Computed values

Zn7Al (I4/mmm) by PET-MAD-S 1.6 (machine-learned potential) -> G<sub>Hill</sub> 13.24 GPa, Young's modulus (Voigt–Reuss–Hill average) 37.44 GPa, elastic stiffness c11 131.6 GPa, elastic stiffness c12 42.24 GPa, elastic stiffness c13 42.75 GPa, elastic stiffness c33 132.2 GPa
In5GaSb6 (C2) by PBEsol -> G<sub>Hill</sub> 21.73 GPa, Young's modulus (Voigt–Reuss–Hill average) 55.98 GPa, Poisson's ratio (Hill) 0.288, empirical Vickers hardness estimate 3.281 GPa, polycrystalline longitudinal sound velocity 3.589 km s⁻¹, polycrystalline transverse sound velocity 1.958 km s⁻¹
Zn<sub>2</sub>Cd<sub>3</sub>Te<sub>4</sub>Se (Cm, #8) by PET-MAD-S 1.6 (machine-learned potential) -> G<sub>Hill</sub> 17.10 GPa, Young's modulus (Voigt–Reuss–Hill average) 45.25 GPa, highest Gamma-point phonon wavenumber of the calculated cell 194.2 cm^-1, E<sub>mix</sub> (ref. Cd<sub>3</sub>Zn<sub>2</sub>Se<sub>5</sub> and Cd<sub>3</sub>Zn<sub>2</sub>Te<sub>5</sub>, both Cm) 12.62 meV atom⁻¹, Poisson's ratio (Hill) 0.323, polycrystalline longitudinal sound velocity 3.396 km s⁻¹
Al<sub>2</sub>Ag<sub>5</sub>CuNi<sub>2</sub> (Pm, #6) by EAM (force field) -> G<sub>Hill</sub> 35.43 GPa, Young's modulus (Voigt–Reuss–Hill average) 96.51 GPa, highest Gamma-point phonon wavenumber of the calculated cell 293.5 cm^-1, E<sub>mix</sub> (ref. NiCu<sub>3</sub>Al and NiAg<sub>3</sub>Al, both R3m) 15.92 meV atom⁻¹, Poisson's ratio (Hill) 0.362, polycrystalline longitudinal sound velocity 4.441 km s⁻¹
NbCuO<sub>3</sub> (P-1, #2) by PBEsol -> G<sub>Hill</sub> 29.31 GPa, Young's modulus (Voigt–Reuss–Hill average) 74.49 GPa, Poisson's ratio (Hill) 0.271, polycrystalline longitudinal sound velocity 4.104 km s⁻¹, polycrystalline transverse sound velocity 2.301 km s⁻¹
MgBa<sub>2</sub>P<sub>2</sub> (Cmc2<sub>1</sub>, #36) by PET-OMat-S (machine-learned potential) -> G<sub>Hill</sub> 22.91 GPa, Young's modulus (Voigt–Reuss–Hill average) 56.79 GPa, Poisson's ratio (Hill) 0.239, polycrystalline longitudinal sound velocity 4.160 km s⁻¹, polycrystalline transverse sound velocity 2.436 km s⁻¹, Debye temperature from elastic constants 255.8 K
InTi<sub>2</sub>S (R3m, #160) by PET-OMAD-S (machine-learned potential) -> G<sub>Hill</sub> 54.90 GPa, Young's modulus (Voigt–Reuss–Hill average) 140.0 GPa, elastic stiffness c11 163.3 GPa, elastic stiffness c12 59.27 GPa, elastic stiffness c13 79.46 GPa, elastic stiffness c33 171.7 GPa
NiCoTi<sub>2</sub>Ge<sub>2</sub> (Pmc2<sub>1</sub>, #26) by PET-OMat-S (machine-learned potential) -> G<sub>Hill</sub> 73.61 GPa, Young's modulus (Voigt–Reuss–Hill average) 190.7 GPa, highest Gamma-point phonon wavenumber of the calculated cell 304.3 cm^-1, Poisson's ratio (Hill) 0.296, polycrystalline longitudinal sound velocity 5.967 km s⁻¹, polycrystalline transverse sound velocity 3.215 km s⁻¹
Pb<sub>3</sub>AgLa<sub>5</sub> (P6<sub>3</sub>/mcm, #193) by SevenNet-0 (machine-learned potential) -> G<sub>Hill</sub> 9.02 GPa, Young's modulus (Voigt–Reuss–Hill average) 25.34 GPa, elastic stiffness c11 62.82 GPa, elastic stiffness c12 45.91 GPa, elastic stiffness c13 34.56 GPa, elastic stiffness c33 49.50 GPa
BiGaO3 (P21/c) by SevenNet-0 (machine-learned potential) -> G<sub>Hill</sub> 24.03 GPa, Young's modulus (Voigt–Reuss–Hill average) 61.86 GPa, Poisson's ratio (Hill) 0.287, polycrystalline longitudinal sound velocity 3.336 km s⁻¹, polycrystalline transverse sound velocity 1.823 km s⁻¹, Debye temperature from elastic constants 245.4 K
Pt3Cu4Al (R3m) by PET-OMAD-S (machine-learned potential) -> G<sub>Hill</sub> 64.61 GPa, Young's modulus (Voigt–Reuss–Hill average) 173.3 GPa, elastic stiffness c11 298.8 GPa, elastic stiffness c12 137.7 GPa, elastic stiffness c13 118.8 GPa, elastic stiffness c33 290.8 GPa
Pb<sub>2</sub>Mn (I4/mcm, #140) by MACE-MPA-0 (machine-learned potential) (remark: not the ground state) -> G<sub>Hill</sub> 15.82 GPa, Young's modulus (Voigt–Reuss–Hill average) 42.42 GPa, elastic stiffness c11 63.59 GPa, elastic stiffness c12 35.91 GPa, elastic stiffness c13 33.19 GPa, elastic stiffness c33 67.58 GPa
MnCo4Te6 (R-3) by PET-OMat-S (machine-learned potential) (remark: not the ground state) -> G<sub>Hill</sub> 35.41 GPa, Young's modulus (Voigt–Reuss–Hill average) 92.23 GPa, elastic stiffness c11 127.8 GPa, elastic stiffness c12 50.25 GPa, elastic stiffness c13 60.89 GPa, elastic stiffness c33 102.2 GPa
NiHfGe<sub>2</sub> (P4/nmm, #129) by MACE-MPA-0 (machine-learned potential) -> G<sub>Hill</sub> 69.36 GPa, Young's modulus (Voigt–Reuss–Hill average) 175.2 GPa, elastic stiffness c11 208.9 GPa, elastic stiffness c12 81.97 GPa, elastic stiffness c13 96.53 GPa, elastic stiffness c33 151.3 GPa
InAu<sub>4</sub>Sr<sub>2</sub>Si<sub>3</sub> (P-4m2, #115) by PET-OMat-S (machine-learned potential) -> G<sub>Hill</sub> 25.14 GPa, Young's modulus (Voigt–Reuss–Hill average) 67.97 GPa, elastic stiffness c11 107.1 GPa, elastic stiffness c12 43.04 GPa, elastic stiffness c13 70.87 GPa, elastic stiffness c33 119.9 GPa
MnFrBr<sub>3</sub> (P6<sub>3</sub>/mmc, #194) by r²SCAN (remark: not the ground state) -> G<sub>Hill</sub> 7.02 GPa, Young's modulus (Voigt–Reuss–Hill average) 18.17 GPa, elastic stiffness c11 25.79 GPa, elastic stiffness c12 9.12 GPa, elastic stiffness c13 5.45 GPa, elastic stiffness c33 42.14 GPa
InAlO<sub>2</sub> (I4mm, #107) by BLYP -> G<sub>Hill</sub> 41.21 GPa, Young's modulus (Voigt–Reuss–Hill average) 107.7 GPa, E<sub>mix</sub> (ref. InO and AlO, both I4/mmm) -34.61 meV atom⁻¹, Poisson's ratio (Hill) 0.307
NiCoMo<sub>4</sub>W<sub>4</sub> (P1, #1) by EAM (force field) -> G<sub>Hill</sub> 106.8 GPa, Young's modulus (Voigt–Reuss–Hill average) 278.7 GPa, highest Gamma-point phonon wavenumber of the calculated cell 266.6 cm^-1, E<sub>mix</sub> (ref. W<sub>2</sub>Mo<sub>2</sub>Co and W<sub>2</sub>Mo<sub>2</sub>Ni, both Cm) 0.034 meV atom⁻¹, Poisson's ratio (Hill) 0.305, polycrystalline longitudinal sound velocity 5.315 km s⁻¹
Cs2Pt2NiSe4 (Fmmm) by PET-OMat-S (machine-learned potential) -> G<sub>Hill</sub> 5.55 GPa, Young's modulus (Voigt–Reuss–Hill average) 15.17 GPa, Poisson's ratio (Hill) 0.366, polycrystalline longitudinal sound velocity 2.051 km s⁻¹, polycrystalline transverse sound velocity 0.944 km s⁻¹, Debye temperature from elastic constants 101.3 K
Ti<sub>2</sub>Br<sub>4</sub>ICl (Pm, #6) by rVV10 -> G<sub>Hill</sub> 8.67 GPa, Young's modulus (Voigt–Reuss–Hill average) 22.18 GPa, highest Gamma-point phonon wavenumber of the calculated cell 327.6 cm^-1, Poisson's ratio (Hill) 0.279
AlW<sub>4</sub>Nb<sub>5</sub> (P4/mmm, #123) by PET-MAD-S 1.6 (machine-learned potential) -> G<sub>Hill</sub> 60.60 GPa, Young's modulus (Voigt–Reuss–Hill average) 162.0 GPa, elastic stiffness c11 254.2 GPa, elastic stiffness c12 122.2 GPa, elastic stiffness c13 125.0 GPa, elastic stiffness c33 231.5 GPa
Bi<sub>2</sub>Ag<sub>3</sub>Rb<sub>2</sub>Cs (R-3m, #166) by PET-MAD-S 1.6 (machine-learned potential) -> G<sub>Hill</sub> 8.35 GPa, Young's modulus (Voigt–Reuss–Hill average) 21.36 GPa, elastic stiffness c11 26.14 GPa, elastic stiffness c12 10.82 GPa, elastic stiffness c13 10.71 GPa, elastic stiffness c33 28.87 GPa
Ir<sub>3</sub>Ru<sub>2</sub>NiBa<sub>3</sub>Sb<sub>5</sub>As (P1, #1) by PET-OMat-S (machine-learned potential) -> G<sub>Hill</sub> 23.06 GPa, Young's modulus (Voigt–Reuss–Hill average) 61.42 GPa, highest Gamma-point phonon wavenumber of the calculated cell 239.4 cm^-1, E<sub>mix</sub> (ref. Ba<sub>3</sub>NiRu<sub>2</sub>Ir<sub>3</sub>As<sub>6</sub> and Ba<sub>3</sub>NiRu<sub>2</sub>Ir<sub>3</sub>Sb<sub>6</sub>, both F222) 3.548 meV atom⁻¹, Poisson's ratio (Hill) 0.332, polycrystalline longitudinal sound velocity 3.250 km s⁻¹
Ta2NbIn2Se6 (R32) by MACE-MPA-0 (machine-learned potential) -> G<sub>Hill</sub> 20.93 GPa, Young's modulus (Voigt–Reuss–Hill average) 53.79 GPa, elastic stiffness c11 116.1 GPa, elastic stiffness c12 36.41 GPa, elastic stiffness c13 18.12 GPa, elastic stiffness c33 44.86 GPa
Mo<sub>4</sub>WS<sub>5</sub>Se<sub>5</sub> (Cm, #8) by SevenNet-0+D3(BJ) (machine-learned potential) -> G<sub>Hill</sub> 19.37 GPa, Young's modulus (Voigt–Reuss–Hill average) 51.77 GPa, Poisson's ratio (Hill) 0.336
AuAgTa<sub>3</sub> (I4mm, #107) by SevenNet-l3i5 (machine-learned potential) -> G<sub>Hill</sub> 35.63 GPa, Young's modulus (Voigt–Reuss–Hill average) 99.45 GPa, E<sub>mix</sub> (ref. Ta<sub>3</sub>Ag<sub>2</sub> and Ta<sub>3</sub>Au<sub>2</sub>, both I4/mmm) 2.689 meV atom⁻¹, Poisson's ratio (Hill) 0.396, polycrystalline longitudinal sound velocity 3.660 km s⁻¹, polycrystalline transverse sound velocity 1.521 km s⁻¹
Co<sub>2</sub>La<sub>2</sub>O<sub>5</sub> (C2/c, #15) by MACE-MPA-0 (machine-learned potential) -> G<sub>Hill</sub> 35.52 GPa, Young's modulus (Voigt–Reuss–Hill average) 95.91 GPa, highest Gamma-point phonon wavenumber of the calculated cell 516.0 cm^-1, Poisson's ratio (Hill) 0.350, polycrystalline longitudinal sound velocity 4.884 km s⁻¹, polycrystalline transverse sound velocity 2.346 km s⁻¹
Ga<sub>3</sub>InZn<sub>4</sub>Ag<sub>4</sub> (P3m1, #156) by PET-MAD-S 1.6 (machine-learned potential) -> G<sub>Hill</sub> 11.44 GPa, Young's modulus (Voigt–Reuss–Hill average) 32.62 GPa, elastic stiffness c11 81.14 GPa, elastic stiffness c12 67.20 GPa, elastic stiffness c13 62.42 GPa, elastic stiffness c33 120.5 GPa
NiCuLaGe<sub>2</sub> (I-4m2, #119) by PET-OMat-S (machine-learned potential) -> G<sub>Hill</sub> 48.58 GPa, Young's modulus (Voigt–Reuss–Hill average) 125.2 GPa, elastic stiffness c11 167.7 GPa, elastic stiffness c12 52.05 GPa, elastic stiffness c13 75.19 GPa, elastic stiffness c33 146.3 GPa
Cu<sub>4</sub>Y<sub>3</sub>LaS<sub>4</sub>Te<sub>4</sub> (P1, #1) by PET-MAD-S 1.6+D3(BJ) (machine-learned potential) -> G<sub>Hill</sub> 27.40 GPa, Young's modulus (Voigt–Reuss–Hill average) 72.54 GPa, highest Gamma-point phonon wavenumber of the calculated cell 304.5 cm^-1, E<sub>mix</sub> (ref. YCuSTe and LaCuSTe, both P21/c) 4.230 meV atom⁻¹, Poisson's ratio (Hill) 0.324, polycrystalline longitudinal sound velocity 4.120 km s⁻¹
Si<sub>2</sub>GeO<sub>6</sub> (Cm, #8) by PBEsol -> G<sub>Hill</sub> 125.7 GPa, Young's modulus (Voigt–Reuss–Hill average) 317.0 GPa, E<sub>mix</sub> (ref. GeO<sub>2</sub> and SiO<sub>2</sub>, both C2/m) 20.48 meV atom⁻¹, Poisson's ratio (Hill) 0.261, polycrystalline longitudinal sound velocity 9.095 km s⁻¹, polycrystalline transverse sound velocity 5.174 km s⁻¹
OsBaF<sub>6</sub> (R-3m, #166) by SevenNet-l3i5+D3(BJ) (machine-learned potential) -> G<sub>Hill</sub> 17.81 GPa, Young's modulus (Voigt–Reuss–Hill average) 47.71 GPa, elastic stiffness c11 70.34 GPa, elastic stiffness c12 37.24 GPa, elastic stiffness c13 33.05 GPa, elastic stiffness c33 101.2 GPa